crystal  system  functional  remark  nearest nonbonded approach of adsorbate N to surface H [Å]  largest N-O bond length change upon adsorption [Å]  largest N-N bond length change upon adsorption [Å]
N2O/Si(111):H, with each top-layer Si bonded to a single H  molecularly adsorbed at 0.87 per nm²  r²SCAN+rVV10  at best metastable, as a reacted form is lower in r2SCAN+rVV10  2.75  0.001  0.000